{"formula": "monoclinic YGa₂BO₆", "sg": "C2/c, #15", "case": "electrons", "xc": "HSE06 + SOC", "Seebeck coefficient S at T = 600 K and doping concentration 1e+18 cm⁻³ [uV/K]": -486, "Seebeck coefficient S at T = 600 K and doping concentration 1e+19 cm⁻³ [uV/K]": -291, "Seebeck coefficient S at T = 600 K and doping concentration 1e+20 cm⁻³ [uV/K]": -119}
{"formula": "rock-salt lanthanum nitride", "case": "electrons", "xc": "HSE06 + SOC", "Seebeck coefficient S at T = 600 K and doping concentration 1e+18 cm⁻³ [uV/K]": -525, "Seebeck coefficient S at T = 600 K and doping concentration 1e+19 cm⁻³ [uV/K]": -344, "Seebeck coefficient S at T = 600 K and doping concentration 1e+20 cm⁻³ [uV/K]": -162, "Seebeck coefficient S at T = 600 K and doping concentration 1e+21 cm⁻³ [uV/K]": -49}
{"formula": "monoclinic MgZnGe₂O₆", "sg": "C2/c, #15", "case": "electrons", "xc": "r2SCAN + SOC", "Seebeck coefficient S at T = 600 K and doping concentration 1e+18 cm⁻³ [uV/K]": -444, "Seebeck coefficient S at T = 600 K and doping concentration 1e+19 cm⁻³ [uV/K]": -250, "Seebeck coefficient S at T = 600 K and doping concentration 1e+20 cm⁻³ [uV/K]": -92}
{"formula": "cubic (NH₄)₂NaAlF₆", "sg": "Fm3̄m, #225", "case": "holes", "xc": "HSE06 + SOC", "remark": "The holes are so heavy that they may hop rather than move in bands, which the calculation assumes", "Seebeck coefficient S at T = 600 K and doping concentration 1e+18 cm⁻³ [uV/K]": 886, "Seebeck coefficient S at T = 600 K and doping concentration 1e+19 cm⁻³ [uV/K]": 688, "Seebeck coefficient S at T = 600 K and doping concentration 1e+20 cm⁻³ [uV/K]": 490, "Seebeck coefficient S at T = 600 K and doping concentration 1e+21 cm⁻³ [uV/K]": 291}